VP (space group Fm-3m)
functional: r2SCAN meta-GGA
remark: doubtful
N(E) within ~0.2 eV of E$_F$: 1.023 states/eV per atom
average electron speed at the Fermi level: 4.409 10⁵ m/s